{"formula": "orthorhombic Nb2O5", "sg": "Pmmn", "xc": "r2SCAN", "crystallographic density Dx [g/cm3]": 4.495, "average distance from each atom to its closest neighbor [Å]": 1.855, "unit cell dimension a [Å]": 3.822, "cell parameter along the b axis [Å]": 12.92, "unit-cell edge length c [Å]": 3.976, "minimum Nb–neighbor distance d_min [Å]": 1.776, "observed": "Nb2O5 (phase not stated): density 4.46 g/cm³"}